Calculated properties

crystal & space group & system & functional & result \\
\hline
MgHfFe4 & F-43m & - & DFT-PBEsol & mean density of states in a window of roughly ±0.2 eV centred on E_F 0.750 states/eV per atom; spin polarisation of the electronic states near the Fermi level 18.28 %; isotropic shear modulus μ (Hill approximation) 90.77 GPa; Young's modulus (Voigt–Reuss–Hill average) 230.6 GPa; C11 269.9 GPa; C12 116.1 GPa \\
Ti2AgIn & P4/mmm & - & MS-PBEl & mean density of states in a window of roughly ±0.2 eV centred on E_F 0.617 states/eV per atom; average v_F 4.096 10⁵ m/s; spin polarisation of the electronic states near the Fermi level 21.16 %; maximum site-projected spin moment 0.866 Bohr magnetons \\
PbZn4S4Te & R3m & - & r2SCAN+rVV10 & mean density of states in a window of roughly ±0.2 eV centred on E_F 0.141 states/eV per atom \\
MgNb2Ir3 & P4/mmm & - & BEEF-vdW & mean density of states in a window of roughly ±0.2 eV centred on E_F 0.844 states/eV per atom \\
CuAl3 & P21/m & - & DFT-PBEsol & mean density of states in a window of roughly ±0.2 eV centred on E_F 0.333 states/eV per atom \\
Ba2CuNiGe6 & Amm2 & - & r2SCAN+SOC & mean density of states in a window of roughly ±0.2 eV centred on E_F 0.329 states/eV per atom \\
GePb4C & Cm & - & DFT-r2SCAN & mean density of states in a window of roughly ±0.2 eV centred on E_F 0.281 states/eV per atom \\
Ni3ZnC & Pm-3m & +1.6% biaxial strain in the (001) plane & r2SCAN-L & mean density of states in a window of roughly ±0.2 eV centred on E_F 0.955 states/eV per atom; strain energy E_s 6.416 meV/atom; average of the two in-plane principal stresses (tension taken as positive) 5.837 GPa \\